Simulation summary

When holes in AgGaTe2 in No. 115 is calculated with r2SCAN + spin-orbit coupling (remark: The undoped crystal's own electrons and holes change the coefficient by 10 μV/K or more up to 10¹⁹ per cm³ at 300 K, up to 10¹⁹ at 600 K and up to 10²⁰ at 900 K, and the second set's often at heavier doping and lower temperature too. Those values, of which some even have their sign reversed, hang on the gap, and on giving electrons and holes the same relaxation time. r2SCAN usually makes a gap too narrow. HSE06 gives these bands a gap of 0.31 eV), the Seebeck coefficient at 900 K (doping 1e+18 per cm³) is -84 μV/K, the Seebeck coefficient at 900 K (doping 1e+19 per cm³) is -47 μV/K, the Seebeck coefficient at 900 K (doping 1e+20 per cm³) is 174 μV/K and the Seebeck coefficient at 900 K (doping 1e+21 per cm³) is 118 μV/K.
When holes in MgZnSnF6 in P312 is calculated with r2SCAN + spin-orbit coupling, the Seebeck coefficient at 900 K (doping 1e+18 per cm³) is 742 μV/K, the Seebeck coefficient at 900 K (doping 1e+19 per cm³) is 543 μV/K, the Seebeck coefficient at 900 K (doping 1e+20 per cm³) is 347 μV/K and the Seebeck coefficient at 900 K (doping 1e+21 per cm³) is 168 μV/K.
We ran HSE06 + spin-orbit coupling on conduction electrons in Bi2O2Se in No. 15 and found that its Seebeck coefficient at 900 K (doping 1e+18 per cm³) is -574 μV/K, its Seebeck coefficient at 900 K (doping 1e+19 per cm³) is -377 μV/K, its Seebeck coefficient at 900 K (doping 1e+20 per cm³) is -191 μV/K and its Seebeck coefficient at 900 K (doping 1e+21 per cm³) is -67 μV/K.
We ran r2SCAN + spin-orbit coupling on electrons in ZrBr in R-3m (remark: The undoped crystal's own electrons and holes change the coefficient by 10 μV/K or more up to 10²¹ per cm³ at 300 K, up to 10²¹ at 600 K and up to 10²¹ at 900 K, and the second set's often at heavier doping and lower temperature too. Those values, of which some even have their sign reversed, hang on the gap, and on giving electrons and holes the same relaxation time. r2SCAN usually makes a gap too narrow. HSE06 gives these bands a gap of 0.14 eV) and found that its Seebeck coefficient at 900 K (doping 1e+18 per cm³) is -20 μV/K, its Seebeck coefficient at 900 K (doping 1e+19 per cm³) is -22 μV/K, its Seebeck coefficient at 900 K (doping 1e+20 per cm³) is -37 μV/K and its Seebeck coefficient at 900 K (doping 1e+21 per cm³) is -130 μV/K.
We ran HSE06 + spin-orbit coupling on conduction electrons in NASICON-type NaSn2(PO4)3 in No. 148 and found that its Seebeck coefficient at 900 K (doping 1e+18 per cm³) is -548 μV/K, its Seebeck coefficient at 900 K (doping 1e+19 per cm³) is -351 μV/K and its Seebeck coefficient at 900 K (doping 1e+20 per cm³) is -167 μV/K.
When conduction electrons in NbCl4 in No. 12 is calculated with r2SCAN + spin-orbit coupling (remark: The undoped crystal's own electrons and holes change the coefficient by 10 μV/K or more up to 10¹⁸ per cm³ at 900 K, and the second set's often at heavier doping and lower temperature too. Those values hang on the gap, and on giving electrons and holes the same relaxation time. r2SCAN usually makes a gap too narrow. HSE06 gives these bands a gap of 2.02 eV), the Seebeck coefficient at 900 K (doping 1e+18 per cm³) is -698 μV/K, the Seebeck coefficient at 900 K (doping 1e+19 per cm³) is -549 μV/K, the Seebeck coefficient at 900 K (doping 1e+20 per cm³) is -351 μV/K and the Seebeck coefficient at 900 K (doping 1e+21 per cm³) is -154 μV/K.
We ran HSE06 + spin-orbit coupling on holes in HfGa2 in No. 141 and found that its Seebeck coefficient at 900 K (doping 1e+18 per cm³) is 12 μV/K, its Seebeck coefficient at 900 K (doping 1e+19 per cm³) is 12 μV/K, its Seebeck coefficient at 900 K (doping 1e+20 per cm³) is 11 μV/K and its Seebeck coefficient at 900 K (doping 1e+21 per cm³) is 9 μV/K.
When holes in PrBi2O4Br in No. 123 is calculated with HSE06, the Seebeck coefficient at 900 K (doping 1e+18 per cm³) is 728 μV/K, the Seebeck coefficient at 900 K (doping 1e+19 per cm³) is 530 μV/K, the Seebeck coefficient at 900 K (doping 1e+20 per cm³) is 334 μV/K and the Seebeck coefficient at 900 K (doping 1e+21 per cm³) is 156 μV/K.
We ran r2SCAN + spin-orbit coupling on conduction electrons in BaIn2(P2O7)2 in No. 15 and found that its Seebeck coefficient at 900 K (doping 1e+18 per cm³) is -550 μV/K, its Seebeck coefficient at 900 K (doping 1e+19 per cm³) is -354 μV/K and its Seebeck coefficient at 900 K (doping 1e+20 per cm³) is -169 μV/K.
When conduction electrons in Ba2MgMoO6 in No. 225 is calculated with HSE06 + spin-orbit coupling, the Seebeck coefficient at 900 K (doping 1e+18 per cm³) is -760 μV/K, the Seebeck coefficient at 900 K (doping 1e+19 per cm³) is -562 μV/K, the Seebeck coefficient at 900 K (doping 1e+20 per cm³) is -364 μV/K and the Seebeck coefficient at 900 K (doping 1e+21 per cm³) is -174 μV/K.
When conduction electrons in ZnPdTeO6 in No. 163 is calculated with r2SCAN + spin-orbit coupling, the Seebeck coefficient at 900 K (doping 1e+18 per cm³) is -805 μV/K, the Seebeck coefficient at 900 K (doping 1e+19 per cm³) is -606 μV/K, the Seebeck coefficient at 900 K (doping 1e+20 per cm³) is -408 μV/K and the Seebeck coefficient at 900 K (doping 1e+21 per cm³) is -213 μV/K.
We ran r2SCAN + spin-orbit coupling on holes in CaCuSF in P4/nmm and found that its Seebeck coefficient at 900 K (doping 1e+18 per cm³) is 768 μV/K, its Seebeck coefficient at 900 K (doping 1e+19 per cm³) is 570 μV/K, its Seebeck coefficient at 900 K (doping 1e+20 per cm³) is 372 μV/K and its Seebeck coefficient at 900 K (doping 1e+21 per cm³) is 175 μV/K.
When conduction electrons in Cu2ZrTeSeS in No. 12 is calculated with r2SCAN + spin-orbit coupling (remark: The undoped crystal's own electrons and holes change the coefficient by 10 μV/K or more up to 10¹⁸ per cm³ at 300 K, up to 10¹⁹ at 600 K and up to 10²⁰ at 900 K, and the second set's often at heavier doping and lower temperature too. Those values, of which some even have their sign reversed, hang on the gap, and on giving electrons and holes the same relaxation time. r2SCAN usually makes a gap too narrow. HSE06 gives these bands a gap of 0.70 eV), the Seebeck coefficient at 900 K (doping 1e+18 per cm³) is 116 μV/K, the Seebeck coefficient at 900 K (doping 1e+19 per cm³) is 49 μV/K, the Seebeck coefficient at 900 K (doping 1e+20 per cm³) is -207 μV/K and the Seebeck coefficient at 900 K (doping 1e+21 per cm³) is -79 μV/K.
We ran HSE06 + spin-orbit coupling on conduction electrons in rock-salt ZrC and found that its Seebeck coefficient at 900 K (doping 1e+18 per cm³) is -19 μV/K, its Seebeck coefficient at 900 K (doping 1e+19 per cm³) is -19 μV/K, its Seebeck coefficient at 900 K (doping 1e+20 per cm³) is -19 μV/K and its Seebeck coefficient at 900 K (doping 1e+21 per cm³) is -22 μV/K.
When holes in marcasite RuP2 is calculated with r2SCAN + spin-orbit coupling (remark: The undoped crystal's own electrons and holes change the coefficient by 10 μV/K or more up to 10¹⁸ per cm³ at 600 K and up to 10¹⁹ at 900 K, and the second set's often at heavier doping and lower temperature too. Those values hang on the gap, and on giving electrons and holes the same relaxation time. r2SCAN usually makes a gap too narrow. HSE06 gives these bands a gap of 1.05 eV), the Seebeck coefficient at 900 K (doping 1e+18 per cm³) is 142 μV/K, the Seebeck coefficient at 900 K (doping 1e+19 per cm³) is 396 μV/K, the Seebeck coefficient at 900 K (doping 1e+20 per cm³) is 338 μV/K and the Seebeck coefficient at 900 K (doping 1e+21 per cm³) is 177 μV/K.
When holes in Cs2AgTaS4 in No. 70 is calculated with HSE06 + spin-orbit coupling, the Seebeck coefficient at 900 K (doping 1e+18 per cm³) is 784 μV/K, the Seebeck coefficient at 900 K (doping 1e+19 per cm³) is 586 μV/K, the Seebeck coefficient at 900 K (doping 1e+20 per cm³) is 388 μV/K and the Seebeck coefficient at 900 K (doping 1e+21 per cm³) is 191 μV/K.
We ran r2SCAN + spin-orbit coupling on conduction electrons in Bi2TeS5 in No. 63 (remark: The undoped crystal's own electrons and holes change the coefficient by 10 μV/K or more up to 10¹⁹ per cm³ at 600 K and up to 10¹⁹ at 900 K, and the second set's often at heavier doping and lower temperature too. Those values hang on the gap, and on giving electrons and holes the same relaxation time. r2SCAN usually makes a gap too narrow. HSE06 gives these bands a gap of 0.59 eV) and found that its Seebeck coefficient at 900 K (doping 1e+18 per cm³) is -196 μV/K, its Seebeck coefficient at 900 K (doping 1e+19 per cm³) is -225 μV/K, its Seebeck coefficient at 900 K (doping 1e+20 per cm³) is -179 μV/K and its Seebeck coefficient at 900 K (doping 1e+21 per cm³) is -31 μV/K.
When holes in Sr2ScGaS5 in No. 36 is calculated with HSE06 + spin-orbit coupling, the Seebeck coefficient at 900 K (doping 1e+18 per cm³) is 740 μV/K, the Seebeck coefficient at 900 K (doping 1e+19 per cm³) is 542 μV/K, the Seebeck coefficient at 900 K (doping 1e+20 per cm³) is 346 μV/K and the Seebeck coefficient at 900 K (doping 1e+21 per cm³) is 167 μV/K.
We ran HSE06 + spin-orbit coupling on holes in Ca5As3F in No. 140 and found that its Seebeck coefficient at 900 K (doping 1e+18 per cm³) is 605 μV/K, its Seebeck coefficient at 900 K (doping 1e+19 per cm³) is 409 μV/K, its Seebeck coefficient at 900 K (doping 1e+20 per cm³) is 229 μV/K and its Seebeck coefficient at 900 K (doping 1e+21 per cm³) is 86 μV/K.
We ran r2SCAN + spin-orbit coupling on holes in Sr3Al2Sn2 in Immm (remark: The undoped crystal's own electrons and holes change the coefficient by 10 μV/K or more up to 10²¹ per cm³ at 300 K, up to 10²¹ at 600 K and up to 10²¹ at 900 K, and the second set's often at heavier doping and lower temperature too. Those values, of which some even have their sign reversed, hang on the overlap, and on giving electrons and holes the same relaxation time. r2SCAN can close a real gap. HSE06 gives these bands no gap) and found that its Seebeck coefficient at 900 K (doping 1e+18 per cm³) is -10 μV/K, its Seebeck coefficient at 900 K (doping 1e+19 per cm³) is -10 μV/K, its Seebeck coefficient at 900 K (doping 1e+20 per cm³) is -10 μV/K and its Seebeck coefficient at 900 K (doping 1e+21 per cm³) is -14 μV/K.
When electrons in Na2Cu4S3 in C2/m is calculated with HSE06 + spin-orbit coupling, the Seebeck coefficient at 900 K (doping 1e+18 per cm³) is -291 μV/K, the Seebeck coefficient at 900 K (doping 1e+19 per cm³) is -368 μV/K, the Seebeck coefficient at 900 K (doping 1e+20 per cm³) is -196 μV/K and the Seebeck coefficient at 900 K (doping 1e+21 per cm³) is -75 μV/K.
When holes in ScVO4 in No. 63 is calculated with HSE06 + spin-orbit coupling, the Seebeck coefficient at 900 K (doping 1e+18 per cm³) is 812 μV/K, the Seebeck coefficient at 900 K (doping 1e+19 per cm³) is 614 μV/K, the Seebeck coefficient at 900 K (doping 1e+20 per cm³) is 416 μV/K and the Seebeck coefficient at 900 K (doping 1e+21 per cm³) is 217 μV/K.
We ran HSE06 + spin-orbit coupling on conduction electrons in TiCoBi in No. 216 and found that its Seebeck coefficient at 900 K (doping 1e+18 per cm³) is -516 μV/K, its Seebeck coefficient at 900 K (doping 1e+19 per cm³) is -571 μV/K, its Seebeck coefficient at 900 K (doping 1e+20 per cm³) is -378 μV/K and its Seebeck coefficient at 900 K (doping 1e+21 per cm³) is -188 μV/K.
When holes in Cs3TbF6 in Fm-3m is calculated with r2SCAN + spin-orbit coupling, the Seebeck coefficient at 900 K (doping 1e+18 per cm³) is 843 μV/K, the Seebeck coefficient at 900 K (doping 1e+19 per cm³) is 645 μV/K, the Seebeck coefficient at 900 K (doping 1e+20 per cm³) is 447 μV/K and the Seebeck coefficient at 900 K (doping 1e+21 per cm³) is 248 μV/K.
When holes in ZnSc2S4 in Fd-3m is calculated with HSE06 + spin-orbit coupling, the Seebeck coefficient at 900 K (doping 1e+18 per cm³) is 702 μV/K, the Seebeck coefficient at 900 K (doping 1e+19 per cm³) is 504 μV/K, the Seebeck coefficient at 900 K (doping 1e+20 per cm³) is 310 μV/K and the Seebeck coefficient at 900 K (doping 1e+21 per cm³) is 136 μV/K.
We ran r2SCAN + spin-orbit coupling on holes in Lu6WO12 in No. 148 (remark: The holes are so heavy that they may hop rather than move in bands, which the calculation assumes) and found that its Seebeck coefficient at 900 K (doping 1e+18 per cm³) is 832 μV/K, its Seebeck coefficient at 900 K (doping 1e+19 per cm³) is 633 μV/K, its Seebeck coefficient at 900 K (doping 1e+20 per cm³) is 435 μV/K and its Seebeck coefficient at 900 K (doping 1e+21 per cm³) is 235 μV/K.
When holes in CaP2 in No. 14 is calculated with r2SCAN + spin-orbit coupling (remark: The undoped crystal's own electrons and holes change the coefficient by 10 μV/K or more up to 10¹⁸ per cm³ at 900 K, and the second set's often at heavier doping and lower temperature too. Those values hang on the gap, and on giving electrons and holes the same relaxation time. r2SCAN usually makes a gap too narrow. HSE06 gives these bands a gap of 1.52 eV), the Seebeck coefficient at 900 K (doping 1e+18 per cm³) is 573 μV/K, the Seebeck coefficient at 900 K (doping 1e+19 per cm³) is 435 μV/K, the Seebeck coefficient at 900 K (doping 1e+20 per cm³) is 245 μV/K and the Seebeck coefficient at 900 K (doping 1e+21 per cm³) is 103 μV/K.
We ran HSE06 + spin-orbit coupling on holes in KAgSe in No. 129 and found that its Seebeck coefficient at 900 K (doping 1e+18 per cm³) is 697 μV/K, its Seebeck coefficient at 900 K (doping 1e+19 per cm³) is 500 μV/K, its Seebeck coefficient at 900 K (doping 1e+20 per cm³) is 306 μV/K and its Seebeck coefficient at 900 K (doping 1e+21 per cm³) is 135 μV/K.
We ran r2SCAN + spin-orbit coupling on holes in RhBi2 in No. 14 (remark: The undoped crystal's own electrons and holes change the coefficient by 10 μV/K or more up to 10²⁰ per cm³ at 300 K, up to 10²¹ at 600 K and up to 10²¹ at 900 K, and the second set's often at heavier doping and lower temperature too. Those values, of which some even have their sign reversed, hang on the overlap, and on giving electrons and holes the same relaxation time. HSE06 gives these bands no gap) and found that its Seebeck coefficient at 900 K (doping 1e+18 per cm³) is -13 μV/K, its Seebeck coefficient at 900 K (doping 1e+19 per cm³) is -12 μV/K, its Seebeck coefficient at 900 K (doping 1e+20 per cm³) is 0 μV/K and its Seebeck coefficient at 900 K (doping 1e+21 per cm³) is 68 μV/K.
When holes in K3ReO2(CN)4 in No. 2 is calculated with HSE06 + spin-orbit coupling (remark: The holes are so heavy that they may hop rather than move in bands, which the calculation assumes), the Seebeck coefficient at 900 K (doping 1e+18 per cm³) is 774 μV/K, the Seebeck coefficient at 900 K (doping 1e+19 per cm³) is 575 μV/K, the Seebeck coefficient at 900 K (doping 1e+20 per cm³) is 376 μV/K and the Seebeck coefficient at 900 K (doping 1e+21 per cm³) is 166 μV/K.
We ran HSE06 + spin-orbit coupling on electrons in MgCd2S3 in Imm2 and found that its Seebeck coefficient at 900 K (doping 1e+18 per cm³) is -442 μV/K, its Seebeck coefficient at 900 K (doping 1e+19 per cm³) is -250 μV/K and its Seebeck coefficient at 900 K (doping 1e+20 per cm³) is -94 μV/K.
When conduction electrons in AuGa5Te8 in No. 5 is calculated with HSE06 + spin-orbit coupling, the Seebeck coefficient at 900 K (doping 1e+18 per cm³) is -226 μV/K, the Seebeck coefficient at 900 K (doping 1e+19 per cm³) is -285 μV/K and the Seebeck coefficient at 900 K (doping 1e+20 per cm³) is -142 μV/K.